Calculated properties

Q: What does ωB97M-V//r2SCAN+rVV10 give for the reaction HfBr4* → Hf vacancy + HfBr4(g) at a top Hf atom (originally bonded to 6 F) on HfF4(100) (1.52 nm² cell) (remark: not checked against measurements; a state may be metastable)?
A: The desorption energy of the etch product is 2.07 eV.

Q: What does ωB97M-V without VV10//ωB97X-D3(BJ) give for gaseous AlCl3(py) (name: trichloro(pyridine)aluminium) (remark: not checked against measurements)?
A: The mean static electronic polarizability is 18.8 Å³.

Q: What does r2SCAN ΔSCF on r2SCAN+rVV10 geometries give for a Hf atom (bonded to 12 C) of intact adsorbed HfCp2Me2 on Mo(110), with half a layer of O in threefold hollows (2×1) (coverage 0.89 per nm²) (remark: its lab check passed, but had no case like this; its calibration, in a metal, may not carry over; at best metastable, as a reacted form is lower; less sure for a transition metal in a compound)?
A: The core-level Hf 4f7/2 binding energy (from the Fermi level, calibrated to one measured line) is 15.92 eV.

Task: estimate the HSE06 hybrid DFT result for wurtzite AlN with Li on 16.7% of the cation sites and Ta on 16.7% of the cation sites (stress-free, one quasi-random Al32Li8Ta8N48 cell, single domain) (remark: not checked against measurements).
Answer: elastic constant C11 285 GPa, elastic constant C12 136 GPa, elastic constant C13 111 GPa, elastic constant C33 163 GPa and elastic constant C44 105 GPa